Simulation summary

hexagonal LiTlCl2 (space group P6_3mc) / HSE06 / computed least direct gap 4.36 eV